Computed values

We ran r2SCAN meta-GGA on the (013) surface of Pt17Ge9 (space group Amm2) and found that its surface energy is 1.30 J/m².
When Ac2BeO4 (space group P2_1/c) is calculated with r2SCAN meta-GGA, the bulk modulus is 116 GPa.
We ran r2SCAN+rVV10 on CaPbAl4Si4O16 (space group P-3) and found that its formation energy is -3.10 eV per atom.
We ran r2SCAN meta-GGA on Zn5Te4Se (space group I-4) and found that its formation energy is -0.62 eV per atom.
When KLa6Hf10Se6S20 (space group C2/m) is calculated with r2SCAN meta-GGA, the formation energy is -2.01 eV per atom.
When the (001) surface of La3CSb (space group Pnma) is calculated with r2SCAN meta-GGA, the work function is 2.52 eV.
When MgNb2O4 (space group Pbcn) is calculated with DFT (PBEsol), the bulk modulus is 167 GPa.
We ran r2SCAN+rVV10 on MgZn2Al2Te6 (space group C2) and found that its calculated band gap is 2.18 eV.
We ran r2SCANh on Ba2CuRuO6 (space group P6_3/mmc) and found that its calculated band gap is 0.99 eV.
We ran r2SCAN meta-GGA on a (2 1 1)-oriented surface of CaCu3Co4O12 (space group Im-3) and found that its surface energy is 1.47 J/m².
We ran r2SCAN+rVV10, against HSE06's band edges on interstitial H in HgAlSiAs3 (space group C222) and found that its defect's donor level, below the conduction-band bottom is 0.39 eV, its defect's acceptor level, above the valence-band top is 0.35 eV, its defect's deepest level, from the nearer band edge is 0.35 eV and its formation energy of interstitial H⁺ at the valence-band top is 1.15 eV.
When Na2Mg2Zr8Cd3N4 (space group P-3m1) is calculated with r2SCAN meta-GGA, the formation energy is -0.86 eV per atom.
We ran r2SCAN meta-GGA on a (20-21)-oriented surface of ReB2-type tungsten diboride and found that its surface energy is 3.41 J/m².
When FrRb11(OCN)11(SeCN) (space group P1) is calculated with r2SCANh, the formation energy is -1.00 eV per atom.
We ran r2SCAN meta-GGA on Ta4Re3Pd (space group P4/mmm) and found that its density is 17.70 g/cm³, its energy above competing phases is 126 meV/atom, its cohesive energy is 7.68 eV/atom and its states at Fermi level is 0.65 per eV per atom.
When a (01-12)-oriented surface of Sc4Zr3WN8 (space group R-3m) is calculated with r2SCAN meta-GGA, the surface energy is 1.47 J/m².
We ran r2SCAN meta-GGA on TaSbO4F2 (space group P32) and found that its bulk modulus is 39 GPa.
We ran DFT (PBEsol) on a (1 0 0)-oriented surface of Nb4N5 (space group I4/m) and found that its work function is 3.82 eV.
When a (0 1 0)-oriented surface of HfTa5N10 (space group Amm2) is calculated with r2SCAN meta-GGA, the work function is 4.17 eV.
When Rh2W3O12 (space group Pbcn) is calculated with r2SCAN+U, the shear modulus is 32 GPa and the Young's modulus is 78 GPa.
We ran r2SCAN+rVV10 on CsRbC2O4 (space group P2_1/c) and found that its density is 3.59 g/cm³, its energy above competing phases is 40 meV/atom and its cohesive energy is 5.25 eV/atom.
We ran r2SCAN+rVV10 on SrSc3Mg2 (space group P-6m2) and found that its formation energy is 0.16 eV per atom.
We ran r2SCAN+rVV10 on a (0 0 1)-oriented surface of Hg2CdZnTe4 (space group I-42m) and found that its ionization energy is 5.39 eV.
When the (010) surface of NaSb3O8 (space group P21/c) is calculated with r2SCAN meta-GGA, the surface energy is 1.32 J/m².
We ran r2SCAN meta-GGA on TiMnNi4Cu3Al5 (space group R3m) and found that its volume is 12.4 Å³ per atom.
We ran r2SCAN meta-GGA on LaTi3NbN5 (space group Pmmn) and found that its bulk modulus is 239 GPa.
When Ba2ZnHfGeO3 (space group P4/nmm) is calculated with DFT (PBEsol), the density is 7.53 g/cm³, the energy above competing phases is 80 meV/atom and the states at Fermi level is 0.09 per eV per atom.
We ran r2SCAN meta-GGA on the (100) surface of CdZn3In2Al2As4S4 (space group P1) and found that its surface energy is 0.42 J/m².
We ran HSE06+D3 on C3AsN3F8 (space group C2/c) and found that its calculated band gap is 6.27 eV.
When Ba28In24OSe19 (space group Cm) is calculated with r2SCAN+rVV10, the magnetic moment is 0.00 μB per atom.
When a (11-24)-oriented surface of ZrBeSi (space group P6_3/mmc) is calculated with r2SCAN meta-GGA, the surface energy is 2.18 J/m².
When ZrW2O6 (space group P2_1/c) is calculated with r2SCAN meta-GGA, the density is 8.76 g/cm³, the energy above competing phases is 42 meV/atom, the cohesive energy is 6.90 eV/atom and the states at Fermi level is 0.11 per eV per atom.